Computed values

With DFT-r2SCAN, we obtain for LuOs$_2$Si$_2$ in I4/mmm an electric field gradient (EFG) V$_{zz}$ at osmium nuclei of 18.0 ×10²¹ V/m² and an asymmetry parameter η of the Os EFG tensor of 0.00. Calculations on Zr2IrGa8 in P4/mmm with DFT-r2SCAN yield an electric field gradient (EFG) V$_{zz}$ at iridium nuclei of 8.44 ×10²¹ V/m² and an asymmetry parameter η of the Ir EFG tensor of 0.00. Calculations on Ba2PdIrO6 in C2/m with DFT-r2SCAN yield an electric field gradient (EFG) V$_{zz}$ at iridium nuclei of 33.3 ×10²¹ V/m² and an asymmetry parameter η of the Ir EFG tensor of 0.40. With DFT-r2SCAN, we obtain for Sr$_2$PtCu$_3$ in Pmm2 an electric field gradient (EFG) V$_{zz}$ at platinum nuclei of 17.0 ×10²¹ V/m² and an asymmetry parameter η of the Pt EFG tensor of 0.01. Calculations on Mg$_3$PtGa in P2$_1$/c with DFT-r2SCAN yield an electric field gradient (EFG) V$_{zz}$ at platinum nuclei of -22.2 ×10²¹ V/m² and an asymmetry parameter η of the Pt EFG tensor of 0.23. With DFT-r2SCAN, we obtain for SrIrGe2Si in I4mm an electric field gradient (EFG) V$_{zz}$ at iridium nuclei of -3.42 ×10²¹ V/m² and an asymmetry parameter η of the Ir EFG tensor of 0.00. Calculations on BaPtGa$_3$ in I4mm with DFT-r2SCAN yield an electric field gradient (EFG) V$_{zz}$ at platinum nuclei of -3.65 ×10²¹ V/m² and an asymmetry parameter η of the Pt EFG tensor of 0.00. Calculations on Ti$_3$Ir$_2$Zn$_2$ in Cmmm with DFT-r2SCAN yield an electric field gradient (EFG) V$_{zz}$ at iridium nuclei of 6.50 ×10²¹ V/m², an asymmetry parameter η of the Ir EFG tensor of 0.24, an unsigned quadrupole coupling constant (QCC) of Ir of 128 MHz and a highest Ir NQR frequency of 64.7 MHz. Calculations on Co$_2$Pd$_9$Au in P4/mmm with DFT-r2SCAN yield an electric field gradient (EFG) V$_{zz}$ at cobalt nuclei of -2.69 ×10²¹ V/m², an asymmetry parameter η of the Co EFG tensor of 0.00, an unsigned quadrupole coupling constant (QCC) of Co of 27.3 MHz, a highest Co NQR frequency of 5.85 MHz, an electric field gradient (EFG) V$_{zz}$ at gold nuclei of 2.21 ×10²¹ V/m² and an asymmetry parameter η of the Au EFG tensor of 0.00. Calculations on AuSe$_4$S$_2$Cl$_2$ in P$\bar{1}$ with r²SCAN+rVV10 yield an electric field gradient (EFG) V$_{zz}$ at gold nuclei of 22.1 ×10²¹ V/m², an asymmetry parameter η of the Au EFG tensor of 0.11, an unsigned quadrupole coupling constant (QCC) of Au of 292 MHz and a highest Au NQR frequency of 146 MHz. Calculations on HgBHS in R3m with r²SCAN+rVV10 yield an electric field gradient (EFG) V$_{zz}$ at mercury nuclei of 29.2 ×10²¹ V/m², an asymmetry parameter η of the Hg EFG tensor of 0.00, an unsigned quadrupole coupling constant (QCC) of Hg of 273 MHz and a highest Hg NQR frequency of 137 MHz. With DFT-r2SCAN, we obtain for Y$_2$PtCu$_3$ in Pmm2 an electric field gradient (EFG) V$_{zz}$ at platinum nuclei of 22.8 ×10²¹ V/m² and an asymmetry parameter η of the Pt EFG tensor of 0.17.